Simulation summary

InGa2P3 (C2), neutral In interstitial, 36-atom cell, from the pure elements
functional: DFT-r2SCAN
formation energy: 4.32 eV

cubic Cr3Ir (Pm-3n), Zn-on-Ir substitution, site fraction 1/8
functional: DFT-r2SCAN
lattice constant a: 4.603 Å
mean distance from the doped site to its 12 nearest neighbours: 2.545 Å
change in volume per atom: -0.503 %

monoclinic Ag8In2Sn (C2/m), (0 0 1) surface, d_slab = 12.7 Å
functional: DFT-HSE06
density of states within about 0.2 eV of the Fermi level: 0.292 states/eV per atom

ScU3Cu8Si8 (I4mm)
functional: PET-OMat-S (machine-learned potential)
shear modulus (Hill average): 30.51 GPa
Young's modulus (Hill average): 84.51 GPa
highest zone-centre vibration of the computed cell: 382.6 cm⁻¹
energy of mixing from UCu2Si2 and ScCu2Si2 in the P4/nmm structure: 2.891 meV/atom
Poisson's ratio (Hill average): 0.385
longitudinal speed of sound in a polycrystal: 4.523 km/s

cubic IrCo2Ga (F-43m)
functional: mBEEF
density of states within about 0.4 eV of the Fermi level: 0.674 states/eV per atom
spin polarisation near the Fermi level: -52.67 %
largest spin moment on one atom: 1.900 μB

Zn6S5Se (P31m), neutral Se-on-S antisite (site 1 of 2), 36-atom cell
functional: DD-r2SCANH
calculated widest gap near the Fermi level: 3.728 eV
calculated gap between filled and empty levels: 3.728 eV

orthorhombic Fe4Co3PtNi2 (Amm2)
functional: DFT-PBEsol
lattice constant a: 3.510 Å
lattice constant b: 3.599 Å
lattice constant c: 17.81 Å

triclinic ordered Si3.5Ge1.5C2 (P1), neutral Si-site vacancy (site 2 of 7), 28-atom host supercell
functional: DFT-HSE06
density of states within about 0.4 eV of the Fermi level: 0.156 states/eV per atom

tetragonal Y2Pd6B (P4/mmm), neutral Y-site vacancy, 36-site supercell, all Δμ = 0 relative to the elemental phases
functional: SevenNet-l3i5 (machine-learned potential)
formation energy: 3.40 eV

Hf2PSe (R3m), (11-20) surface, 7.2 Å film
functional: DFT-PBEsol
work function: 3.96 eV

cubic CuInAl4O8 (F-43m), neutral Cu-on-Al antisite defect, 56-atom host supercell
functional: PBEsol+SOC
net spin moment of the cell: 1.949 μB
largest spin moment on one atom: 0.508 μB
largest orbital moment on one atom, in size: 0.094 μB

Sr3FeCu2O9 (P-3), neutral Sr vacancy (site 2 of 2), 45-atom cell
functional: DFT (LDA)
density of states within about 0.4 eV of the Fermi level: 0.730 states/eV per atom
spin polarisation near the Fermi level: -14.88 %
net spin moment of the cell: 13.28 μB
largest spin moment on one atom: 2.224 μB

trigonal ScRu3Sn2 (P-3m1)
functional: PBEsol+DMFT
largest lasting moment of a d shell in the paramagnet: 0.045 μB
largest instantaneous moment of a d shell: 1.431 μB
mass enhancement of the quasiparticles: 1.136

tetragonal Rb2AgBiCl6 (I4/m), O-on-Cl substitution (4-fold site), site fraction 1/18
functional: vdW-DF3-opt1
calculated gap between filled and empty levels: 0.000 eV

rhombohedral Zr3NbN4 (R-3m), (11-20) surface, d_slab = 8.0 Å
functional: DFT-HSE06
remark: doubtful: it includes the strain energy of another functional's geometry
surface energy: 2.76 J/m2

rhombohedral PtAu5Zn2 (R3m), intermediate defect pair
functional: DFT-r2SCAN
lattice constant a: 5.808 Å
lattice constant c: 26.92 Å
shortest distance between the two Pt atoms: 4.188 Å

BaGaSbF (P4/nmm), (100) surface, 9.6 Å film
functional: optB88-vdW
remark: doubtful: it includes the strain energy of another functional's geometry
surface energy: 0.44 J/m2

AgSn2TeSe3 (R-3m), neutral N interstitial, 28-atom cell
functional: DFT-PBEsol
density of states within about 0.4 eV of the Fermi level: 0.296 states/eV per atom

rhombohedral Co3ZnC (R-3m), In-on-Zn substitution, site fraction 1/7
functional: r2SCAN+rVV10
remark: doubtful: the cells may be in different spin or electronic states, so their differences needn't come from the stated change
density of states within about 0.4 eV of the Fermi level: 0.687 states/eV per atom
spin polarisation near the Fermi level: -46.26 %
net spin moment of the cell: 25.03 μB
largest spin moment on one atom: 1.460 μB

tetragonal W2MoGe3Si3 (I4mm), (1 1 0) surface, d_slab = 9.2 Å
functional: DFT-r2SCAN
surface energy: 2.03 J/m2

orthorhombic LaRhSi2 (Cmcm), (0 0 1) surface, d_slab = 6.3 Å
functional: DFT-r2SCAN
density of states within about 0.2 eV of the Fermi level: 0.463 states/eV per atom

rhombohedral Zr2Ni3Ir (R-3m)
functional: DFT-HSE06
calculated band gap: 0.00 eV

tetragonal Hf2ZrIr9 (P4/mmm), Pd-on-Ir substitution (site 3 of 4), with 5.56% palladium
functional: MS-PBEl
density of states within about 0.4 eV of the Fermi level: 0.704 states/eV per atom

trigonal HfTa2Nb3C6 (P3m1)
functional: r2SCAN+rVV10+SOC
density of states within about 0.4 eV of the Fermi level: 0.312 states/eV per atom

NaCl-type NpTe, I-on-Te substitution, site fraction 1/16
functional: DFT-r2SCAN
remark: doubtful: it includes the strain energy of another functional's geometry
substitution energy: 0.62 eV

C40 VSi2 (P6222), (11-20) surface, 5.3 Å film
functional: DFT-PBEsol
density of states within about 0.2 eV of the Fermi level: 0.821 states/eV per atom

tetragonal Ni2AuCu (P4mm)
functional: HSEsol
remark: doubtful: the run may have ended in a false, metastable or unconverged electronic or spin state
density of states within about 0.2 eV of the Fermi level: 0.375 states/eV per atom
spin polarisation near the Fermi level: -45.43 %
largest spin moment on one atom: 0.999 μB

Ta2RuFe3 (P63/mmc), (10-10) surface, 12.4 Å film
functional: DFT-r2SCAN
work function: 4.35 eV

rhombohedral CoPt2Cu2 (R3m)
functional: DFT-PBEsol
volume: 12.9 Å³/atom

tetragonal Hf2NbGe2 (P4/mbm)
functional: PET-OMat-S (machine-learned potential)
formation energy: -0.69 eV/atom

kesterite-type Cu2ZnGeS4, In-on-Cu substitution (site 1 of 2), site fraction 1/8
functional: optB88-vdW
substitution energy: 1.03 eV

trigonal RbPbTlBr6 (P312), (11-20) surface, d_slab = 11.3 Å
functional: DFT-r2SCAN
electron affinity: 5.06 eV